DFT results

We ran r2SCAN+rVV10 on the polar Pca2₁ phase of HfO₂ with 3.12 cat.% Gd and 3.12 cat.% Ta (zero stress, single Hf₃₀GdTaO₆₄ SQS cell, homogeneous polarization switching with polar and spacer layers interchanged) (remark: another path to the same state is lower; 4f levels left out) and found that its volume per cation site (at the transition state) is 35.36 Å³ and its theoretical band gap (at the transition state) is 4.7 eV.

We ran r2SCAN+rVV10 on Cd-substituted ZnO in the layered hexagonal phase, kept flat, with Cd at 8.33% cation-site occupancy (fully relaxed, single Zn₄₄Cd₄O₄₈ SQS) and found that its volume per cation site is 23.03 Å³ and its c/a ratio is 1.301.

We ran r2SCAN+rVV10 on B-doped wurtzite GaN with B on 8.33% of cation sites ((0001) film, +2% epitaxial strain, one Ga₄₄B₄N₄₈ SQS supercell) and found that its volume per cation site is 22.19 Å³, its c/a ratio is 1.582, its mean internal parameter u is 0.3812 and its mean in-plane stress (positive if tensile) is 8.7 GPa.

We ran r2SCAN+rVV10 on antipolar orthorhombic (Pbca) ZrO2 with Lu on 12.5% of the cation sites and Nb on 12.5% of the cation sites (stress-free, one quasi-random Zr24Lu4Nb4O64 cell) and found that its volume per cation site is 33.58 Å³.